DFT-r2SCAN predicts that the Au_Cu defect in 2H delafossite YCuO₂ (1 in 8) has a substitution energy E_sub of 0.66 eV.
DFT-r2SCAN predicts that the Mn_Mo defect in Ta₅Mo (space group P3̄m1, trigonal) (1 in 6) has a substitution energy E_sub of 0.81 eV.
PET-OMat-S (machine-learned potential) predicts that the Zr_Sr defect in tetragonal strontium titanate (space group I4/mcm, tetragonal) (1 in 8) has a substitution energy E_sub of 1.86 eV.
r2SCAN+rVV10 gives the Br_S defect in titanium monosulfide (space group P6̄m2, hexagonal) (1 in 18) a substitution energy E_sub of 2.28 eV.
DFT-HSE06 predicts that the P_As defect (site 2 of 4) in InGa₂Al₃As₆ (space group R3, rhombohedral) (1 in 24) (remark: doubtful: it includes the strain energy of another functional's geometry) has a substitution energy E_sub of -0.09 eV.
r2SCAN-L gives Lu substituting for Sb (site 1 of 3) in hexagonal Sb2Te (space group P-3m1) (1 in 24) (remark: doubtful: it includes the strain energy of another functional's geometry) a substitution energy E_sub of -1.27 eV.
r2SCAN+SOC gives the Ga_Pt defect in B20 PtAl (1 in 16) (remark: doubtful: it includes the strain energy of another functional's geometry) a substitution energy E_sub of 2.47 eV.
DFT (LDA) gives the S_O defect in Zr₆NO (space group R32, rhombohedral) (1 in 4) (remark: doubtful: it includes the strain energy of another functional's geometry) a substitution energy E_sub of 2.88 eV.
DFT-HSE06 predicts that the Ti_Hf defect in Hf₄Co₇Ge₆ (space group Im3̄m, cubic) (1 in 8) has a substitution energy E_sub of 0.43 eV.
HSE06+D3(BJ) gives the Ag_Sb defect in Sb₂Se₂Te (space group R3̄m, rhombohedral) (1 in 14) (remark: doubtful) a substitution energy E_sub of 0.36 eV.
DFT-HSE06 gives P substituting for Se in Cd3SeTe2 (space group Cc) (1 in 6) a substitution energy E_sub of 2.46 eV.
r2SCAN-L gives the Sc_Y defect (17-fold site) in Y₃Ag₃Ga₈ (space group C2/m, monoclinic) (1 in 6) (remark: doubtful: it includes the strain energy of another functional's geometry) a substitution energy E_sub of 0.59 eV.